Computed values

r2SCAN+D3(BJ) run on CaC12 (space group P6/mmm) finished: density of states N(E) averaged over approximately EF ± 0.4 eV = 0.177 states/eV per atom
HSE run on CuZn₂Al, (100)-oriented film, about 9 Å thick (on the ordered crystal's own axes) (remark: doubtful) finished: density of states N(E) averaged over approximately EF ± 0.2 eV = 0.227 states/eV per atom
HSE run on SrCaTe₄ (space group P4/nbm, tetragonal) finished: calculated width of the largest electronic gap close to EF = 0.787 eV, calculated HOMO-LUMO gap = 0.787 eV
r²SCAN run on La₂Pd₃IrSn₄ (space group C222, orthorhombic), Ni substituting for Pd (4-fold site), 1 in 9 finished: substitution energy E_sub = 0.8 eV
HSE run on Pb₄Cd₂S₃Se₃(010) surface (space group C2/m, monoclinic), 6.2 Å film finished: electron affinity (EA) = 4.2 eV
PET-OMat-S (machine-learned potential) run on WRh3 (space group P63/mmc), Ru substituting for W, 1 in 6 finished: substitution energy E_sub = 1.7 eV
r2SCAN+rVV10 run on Li₂HgSiSe₄ (space group I4̄2m, tetragonal), neutral Hg-on-Si antisite defect, 32-atom cell finished: calculated width of the largest electronic gap close to EF = 1.273 eV, calculated HOMO-LUMO gap = 0.000 eV
r²SCAN run on CsTiSeS₂(100) surface (space group P1̄, triclinic), 10.8 Å film finished: E_vac − E_VBM = 5.2 eV
r2SCAN+D3(BJ)-ATM run on Ag6Al (space group C2/m), (001) surface, 6.3 Å film finished: work function Φ = 4.1 eV
r²SCAN run on V₅Mn₆Ge(010) surface (space group Cmmm, orthorhombic), 18.1 Å film (remark: doubtful) finished: magnetic moment = 0.5 μB/atom
GGA-PBEsol run on Tl3CdSb (space group P21/m) finished: density of states N(E) averaged over approximately EF ± 0.4 eV = 0.431 states/eV per atom, highest phonon frequency at q = 0 for the cell used in the calculation = 90.77 cm-1
SevenNet-l3i5+D3(BJ) (machine-learned potential) run on Ag₂BiSbO₂S₂ (space group Imma, orthorhombic) finished: formation energy = -0.7 eV per atom